First-principles data

Formula	Symmetry	Case	Method	Remark	Calculated E_gap [eV]	expt.
Zr3TiB8	P6/mmm	-	DFT (r2SCAN)	-	0.00	-
TiRhInO₅	P-1, #2	-	r2SCAN+U	-	1.37	-
WZn₂O₅	Cmcm, #63	-	DFT (r2SCAN)	-	2.35	-
W₄Si₃	P6/mmm, #191	-	DFT (r2SCAN)	-	0.00	-
Nb₂TaN₅	Cmcm, #63	-	r2SCANh	-	1.77	-
YSbSe₄	P2₁/c, #14	-	r2SCAN+rVV10	-	0.24	-
IF₃	Pnma, #62	-	hybrid DFT (HSE06)	-	3.63	-
LiK₃Ge₂Si₂	Pnma, #62	-	hybrid DFT (HSE06)	-	1.95	-
Mn₆ZrGe₅Sb	P-6m2, #187	-	DFT (r2SCAN)	-	0.00	-
MoCo3Ni3	P63/m	-	DFT (r2SCAN)	-	0.00	-
Ga₃ZnCo₃	Pmmm, #47	-	DFT (r2SCAN)	-	0.00	-
TiMn₂Se₄	Cmmm, #65	-	hybrid DFT (HSE06)	-	0.38	-
Ta₂SnO₇	P2₁/c, #14	no spin	r2SCAN+rVV10	-	3.45	-
SnSr₃O₄	Cmc2₁, #36	-	DFT (r2SCAN)	-	2.23	-
ThLaN	P-3m1, #164	-	r2SCAN+rVV10	-	0.00	-
PtNiDyO₄	P-1, #2	-	r2SCAN+U	4f levels left out	0.49	-
AlOsO4	C2/m	-	hybrid DFT (HSE06)	-	1.59	-
Ga₂Fe₄O₉	P-3c1, #165	-	hybrid DFT (HSE06)	-	3.29	-
NbO2	P-4	-	DFT-PBEsol	-	0.00	NbO2 (I41/a): band gap = 0.88 eV
PtLaSb	F-43m, #216	-	DFT (r2SCAN)	-	0.31	-
Mo₃Mg₂O₈	P6₃mc, #186	-	r2SCANh	-	2.78	-
Ti₃AlTbCa₃O₁₂	Pc, #7	-	B3LYP	4f levels left out	4.63	-
RbBC₈	P-62m, #189	-	hybrid DFT (HSE06)	-	0.62	-
Y₁₃Gd₃O₂₃	P1, #1	-	hybrid DFT (HSE06)	-	1.67	-